Si(111), with one H on each top Si atom, band of the N-C stretch of CH3 bonded to N (mixed with the C-C stretch of CH3 bonded to C; 3 modes per cell) at the reacting site after the step Si-H* + Hf(NEtMe)4 → Si-Hf(NEtMe)3* + HNEtMe, 1.2 nm² cell by r2SCAN+rVV10 (remark: the product may have lower forms) -> intensity-weighted ⟨ν̃_harm⟩ 985 1/cm, harmonic frequency with H replaced by D 833 1/cm
Mo3B2 [P4/mbm, no. 127] by RPBE -> lattice parameter a 6.0544 Å, lattice constant c 3.1676 Å; vs measured: a = 6, c = 3.1 Å (tetragonal)
gas-phase reaction TiCl4 + C6H5OH → Ti(OC6H5)Cl3 + HCl, second reactant: a molecular model of a phenolic hydroxyl; surface modeled: an oxidised carbon mask, or a resist by CCSD(T)//ωB97X-D3(BJ) (remark: not checked against measurements) -> ΔH of reaction at 298 K -14.9 kJ/mol
free-standing β-Ga2O3 (100) slab (C2/m phase) with 6 cation layers, planes indexed in a 12.2 × 3.0 × 5.8 Å lattice, strained by +2% along both in-plane axes, bare surfaces by r2SCAN on r2SCAN+rVV10 geometries (remark: not checked against measurements) -> surface energy σ (mean of both faces, relative to the equally strained crystal) 0.76 J m-2, energy relative to the bulk β (C2/m) phase without strain 158.4 meV per cation, energy of the equally strained crystal that it was cut from relative to the bulk β (C2/m) phase without strain 13.6 meV per cation, magnitude of the vacuum potential step across the slab 0.00 eV
H-adatom-decorated Zr_W in isolated 1L 2H-WS2 by HSE06 (remark: depends on the cell's size; the same atoms are lower as another defect; such values missed their lab check) -> (+/0) level relative to the valence band maximum -0.14 eV, (+/0) level's depth below the conduction band minimum 2.50 eV, Fermi-level position of the +1/0 charge-state transition, with the vacuum level as zero -6.25 eV
the reaction Al(N(CH3)2)2Br* → Al(N(CH3)2)2* + Br* on Al/Sc-terminated Al3Sc(111) by rev-vdW-DF2 -> Al-Br bond length in the transition state (breaking bond) 2.93 Å, modulus of the imaginary harmonic frequency of the transition structure on a rigid slab 40 1/cm, net adsorbate charge at the transition state from Bader analysis -0.67 e, ZPE correction to Ea,fwd -0.05 eV
MeSH adsorbed on Ru(0001), with a full layer of H in fcc hollows, intact molecule, surface coverage 0.99 nm^-2 by r2SCAN+rVV10 -> adsorbate charge state from Bader charge analysis (net charge, electron gain negative) 0.16 e, work function change upon adsorption -0.89 eV
WN [Pm-3m, no. 221], Co solute, chemical potentials bounded by the elemental phases or spontaneous vacancy formation, competing compounds not considered by r²SCAN (remark: not checked against measurements; this route is in doubt) -> equilibrium activation energy for diffusion by the interstitial mechanism, relative to its most stable site (W-rich limit) 5.86 eV, equilibrium activation energy for diffusion by the interstitial mechanism, relative to its most stable site (N-rich limit) 5.86 eV
bare NiSi(010), in the setting Pnma, whose b is the shortest axis, surface Ni atom (bonded to 4 Si, and to C of the adsorbate; 0.1 Å above the adsorbate-free surface's top heavy atom) beside reacted hexafluorobutadiene (split into C4F5 (on Ni and Si) and F (on Si)), coverage 0.89 per nm² by r2SCAN+rVV10 (remark: the thin slab distorts; the surface is metastable, as it has a lower form; other products may be lower) -> d_min(Ni–Si) 2.22 Å, longest Ni-Si bond distance 2.30 Å, distance from surface Ni to the bonded C atom of the adsorbate 1.97 Å
gas-phase reaction SiI4 + HF → SiFI3 + HI by ωB97M-V//PBE0-D3(BJ) (remark: not checked against measurements; the barrier from the reactants' complex may be much higher) -> one-step enthalpic barrier at 298 K, measured from the isolated reactants 120.1 kJ/mol, ΔG‡ (298 K, 1 bar), one step, relative to separated reactants 156 kJ/mol, ΔG‡ (500 K, 1 bar), one step, relative to separated reactants 181 kJ/mol, ΔG‡ (700 K, 1 bar), one step, relative to separated reactants 206 kJ/mol
oxygen vacancy in amorphous Ga–Zn–O (Ga:Zn = 1:1), sample #7, 162 atoms by HISS + transition-state theory with r2SCAN prefactors (remark: a learned potential made the glass; not checked against measurements) -> log10 of the defect diffusivity in cm²/s, charge +2, 100 °C -27.9, log10 of the defect diffusivity in cm²/s, charge +2, 200 °C -22.1, log10 of the defect diffusivity in cm²/s, charge +2, 300 °C -18.4, log10 of the defect diffusivity in cm²/s, charge +2, 400 °C -15.8
reactant complex of the gas-phase protolysis Ni(tmeda)Cl2 + HCOOH → Ni(tmeda)(HCOO)Cl + HCl, triplet; tmeda: tetramethylethylenediamine by PW6B95-D3(BJ)//ωB97X-D3(BJ) (remark: not checked against measurements) -> ΔH(298 K) relative to separated reactants -62.2 kJ/mol
monoclinic ZrO2 [P2_1/c, no. 14], molybdenum substituting for zirconium, total magnetization (μB): 2 for q = 0, 3 for q = -1 by DD-r2SCAN (remark: the host also self-traps holes; such values missed their lab check) -> vertical emission energy for radiative hole capture at charge state -1 2.85 eV, vertical photoionisation energy for hole release from charge state 0 5.58 eV
α-Al2O3 [R-3c], As on O's site, charge -1, no free-carrier scattering, 1e20 defects/cm³, averaged over directions by HSE06 (partly with r2SCAN force constants) + T-matrix and Boltzmann transport (remark: the same calculation in r2SCAN missed its lab check on dopants that give free carriers; the defect's scattering is probably a little low) -> κL (300 K, defect IFC perturbation only) 25.8 W/m-K
pair of neutral C and Ge atoms in vacuum, most stable electronic state found, E = 0 for the dissociated atoms by scalar-relativistic Hartree-Fock (remark: not checked against measurements) -> potential energy of interaction with the atoms 1.5 Å apart 0.147 eV
low-density amorphous InGaZnO4 (5.24 g/cm³), O atom (bonded to 1 Ga and 1 Zn; to 1 In, 1 Ga and 1 Zn without the defect; 2.34 Å from the defect) at interstitial H (charge -1; as a hydroxyl; nearest metals Ga at 2.5 Å, In at 2.8 Å, Zn at 3.1 Å, Ga at 3.2 Å and Zn at 5.4 Å) by HSE06 on r2SCAN geometries (remark: such values missed their lab check; a learned potential made the glass; it may ionize in a larger cell; metals trap two of the electrons, and in HSE06 such forms are almost never as stable as charge +1; includes a lasting rearrangement of the glass) -> electric quadrupole coupling constant C_Q of the O-17 nucleus 5.16 MHz